Relaxed structures from a DFT study of these cases:
- a 2-atom Zn cluster on Ru(0001), with a full layer of H in fcc hollows
- a single Zn adatom on Ru(0001), with a full layer of H in fcc hollows
- a 3-atom Zn cluster on Ru(0001), with a full layer of H in fcc hollows
- a 4-atom Zn cluster on Ru(0001), with a full layer of H in fcc hollows
- a 5-atom Zn cluster on Ru(0001), with a full layer of H in fcc hollows
- a 6-atom Zn cluster on Ru(0001), with a full layer of H in fcc hollows

They can include metastable forms and reference structures, such as a clean host or a free molecule. Learned potentials proposed many of the starting structures, and made any amorphous part.

A slab (H16Ru64Zn6), relaxed in RPBE with the first 32 atoms held:
86
Lattice="10.788 0 0 -5.394 9.3427 0 0 0 25.9" pbc="T T F"
Ru -0.002 1.559 2
Ru 2.695 1.559 2
Ru 5.392 1.559 2
Ru 8.089 1.559 2
Ru -1.35 3.894 2
Ru 1.347 3.894 2
Ru 4.044 3.894 2
Ru 6.741 3.894 2
Ru -2.699 6.23 2
Ru -0.002 6.23 2
Ru 2.695 6.23 2
Ru 5.392 6.23 2
Ru -4.047 8.566 2
Ru -1.35 8.566 2
Ru 1.347 8.566 2
Ru 4.044 8.566 2
Ru 1.347 0.78 4.126
Ru 4.044 0.78 4.126
Ru 6.741 0.78 4.126
Ru 9.438 0.78 4.126
Ru -0.002 3.116 4.126
Ru 2.695 3.116 4.126
Ru 5.392 3.116 4.126
Ru 8.089 3.116 4.126
Ru -1.35 5.452 4.126
Ru 1.347 5.452 4.126
Ru 4.044 5.452 4.126
Ru 6.741 5.452 4.126
Ru -2.699 7.787 4.126
Ru -0.002 7.787 4.126
Ru 2.695 7.787 4.126
Ru 5.392 7.787 4.126
Ru -0.008 1.556 6.249
Ru 5.399 1.556 6.249
Ru 2.695 1.566 6.278
Ru 8.089 1.553 6.295
Ru -1.35 3.888 6.281
Ru 1.336 3.899 6.262
Ru 4.055 3.899 6.262
Ru 6.741 3.888 6.281
Ru -2.699 6.233 6.269
Ru -0.002 6.233 6.282
Ru 2.696 6.234 6.294
Ru 5.393 6.233 6.282
Ru -4.049 8.559 6.265
Ru -1.349 8.559 6.264
Ru 1.343 8.573 6.295
Ru 4.048 8.573 6.295
Ru 1.334 0.777 8.377
Ru 4.056 0.776 8.377
Ru 8.089 3.141 8.418
Ru 2.695 3.164 8.417
Ru -1.354 5.431 8.414
Ru 6.745 5.431 8.413
Ru 1.344 5.464 8.427
Ru 4.047 5.464 8.427
Ru -2.698 7.772 8.445
Ru 2.695 7.762 8.412
Ru 6.722 0.782 8.528
Ru 9.457 0.782 8.528
Ru -0.013 3.123 8.469
Ru 5.404 3.123 8.47
Ru -0.007 7.799 8.565
Ru 5.398 7.799 8.567
H 2.695 0.137 9.395
H 1.426 2.377 9.416
H 3.963 2.371 9.413
H 8.089 0.168 9.54
H -2.698 4.684 9.498
H -0.014 4.653 9.499
H 2.695 4.698 9.526
H 5.405 4.653 9.5
H 1.301 6.944 9.521
H 4.089 6.944 9.521
H 6.78 2.345 9.553
H 9.398 2.345 9.553
H -1.281 6.903 9.556
H 6.668 6.902 9.557
H 0.691 8.946 9.744
H 4.698 8.946 9.744
Zn 0.216 1.466 10.774
Zn 5.178 1.47 10.776
Zn -4.046 8.459 10.793
Zn -1.347 8.461 10.792
Zn 2.709 3.239 11.091
Zn 2.698 0.924 11.989

A slab (H16Ru64Zn6), relaxed in PBEsol with the first 32 atoms held:
86
Lattice="10.788 0 0 -5.394 9.3427 0 0 0 25.9" pbc="T T F"
Ru -0.002 1.559 2
Ru 2.695 1.559 2
Ru 5.392 1.559 2
Ru 8.089 1.559 2
Ru -1.35 3.894 2
Ru 1.347 3.894 2
Ru 4.044 3.894 2
Ru 6.741 3.894 2
Ru -2.699 6.23 2
Ru -0.002 6.23 2
Ru 2.695 6.23 2
Ru 5.392 6.23 2
Ru -4.047 8.566 2
Ru -1.35 8.566 2
Ru 1.347 8.566 2
Ru 4.044 8.566 2
Ru 1.347 0.78 4.126
Ru 4.044 0.78 4.126
Ru 6.741 0.78 4.126
Ru 9.438 0.78 4.126
Ru -0.002 3.116 4.126
Ru 2.695 3.116 4.126
Ru 5.392 3.116 4.126
Ru 8.089 3.116 4.126
Ru -1.35 5.452 4.126
Ru 1.347 5.452 4.126
Ru 4.044 5.452 4.126
Ru 6.741 5.452 4.126
Ru -2.699 7.787 4.126
Ru -0.002 7.787 4.126
Ru 2.695 7.787 4.126
Ru 5.392 7.787 4.126
Ru -0.011 1.558 6.199
Ru 2.695 1.568 6.213
Ru 5.402 1.558 6.199
Ru 8.089 1.553 6.24
Ru -1.351 3.888 6.225
Ru 1.331 3.902 6.205
Ru 4.059 3.902 6.206
Ru 6.741 3.887 6.224
Ru -2.699 6.229 6.214
Ru -0.002 6.232 6.228
Ru 2.696 6.235 6.238
Ru 5.393 6.232 6.228
Ru -4.048 8.556 6.208
Ru -1.349 8.556 6.207
Ru 1.346 8.573 6.242
Ru 4.044 8.573 6.242
Ru 1.339 0.777 8.266
Ru 4.052 0.776 8.265
Ru 8.089 3.143 8.323
Ru 2.695 3.175 8.287
Ru -1.355 5.425 8.315
Ru 6.746 5.425 8.315
Ru 1.344 5.463 8.327
Ru 4.046 5.463 8.328
Ru -2.698 7.764 8.333
Ru 2.695 7.759 8.324
Ru 6.718 0.782 8.415
Ru 9.461 0.783 8.414
Ru -0.016 3.125 8.361
Ru 5.407 3.125 8.361
Ru -0.007 7.798 8.425
Ru 5.398 7.798 8.426
H 2.695 0.136 9.251
H 1.428 2.383 9.265
H 3.963 2.377 9.26
H 8.089 0.152 9.405
H 6.781 2.343 9.433
H 9.398 2.344 9.433
H -2.698 4.682 9.388
H -0.011 4.657 9.381
H 2.695 4.702 9.4
H 5.402 4.658 9.382
H -1.281 6.905 9.423
H 6.671 6.904 9.423
H 1.3 6.953 9.391
H 4.09 6.953 9.391
H 0.717 8.926 9.609
H 4.67 8.926 9.608
Zn 0.246 1.431 10.541
Zn 5.146 1.435 10.542
Zn -4.031 8.489 10.554
Zn -1.363 8.491 10.553
Zn 2.713 3.174 10.849
Zn 2.696 0.915 11.638
